Calculated properties

When a free-standing 1.02 nm diameter [010] nanowire of TiSi (Pnma) (20 atoms per repeat, as Ti10Si10) is calculated with r2SCAN, the fractional coordination loss 1 − ⟨Z⟩/Z$_{bulk}$ of the ideal cut (neighbors within 3.08 Å) is 25 % and the undercoordinated atom fraction (as cut, before relaxation) is 70 %.

When a free-standing 0.43 nm diameter [001] nanowire of Al3Ti (I4/mmm) (D022 structure, 8 atoms per repeat, as Al6Ti2) is calculated with r2SCAN, the fractional coordination loss 1 − ⟨Z⟩/Z$_{bulk}$ of the ideal cut (neighbors within 3.24 Å) is 58 % and the undercoordinated atom fraction (as cut, before relaxation) is 100 %.